Calculated properties

| compound | functional | interfacial energy per unit area (γ_int) [J/m^2] |
|---|---|---|
| film of Na on CdS(000-1) | r²SCAN | -2.72 |
| film of TiSi on H-terminated diamond(100) | r²SCAN | 1.99 |
| film of La on Ga2AsSb(001) | r²SCAN | -4.08 |
| Ti3Sb on SiGe(001) | r²SCAN | 0.18 |
| film of BaGe on 3C-SiC(110) | r²SCAN | 1.66 |
| film of Hf on H-terminated diamond(100) | r²SCAN | 2.17 |
| film of HfSi on CdZnTe2(001) | r²SCAN | 0.86 |
| film of PdIn on c-BN(001) | r²SCAN | 5.12 |